* decomposition of surface-bound NH3 to surface-bound NH2 and H on Ir(111) with 2.9 coadsorbed CH2CHCH2 per nm², 1.03 nm² cell: rev-vdW-DF2 length of the breaking N-H bond in the transition state 1.59 Å, rigid-slab imaginary frequency at the first-order saddle point, given as a positive number 900 cm-1, transition-state net Bader charge of the adsorbate -0.13 e, ZPE correction to Ea,fwd -0.22 eV